Computed values

ωB97X-D3(BJ) gives the transition state of the gas-phase protolysis Ir(CH3O)2F4 + CH3OH → Ir(CH3O)3F3 + HF (quartet path) a Ir-F distance (breaking bond) of 2.80 Å, a Ir-F Mayer bond order (breaking bond) of 0.15, a H-O distance (breaking bond) of 1.75 Å, a H-O Mayer bond order (breaking bond) of 0.04, a Ir-O distance (forming bond) of 2.83 Å and a Ir-O Mayer bond order (forming bond) of 0.09.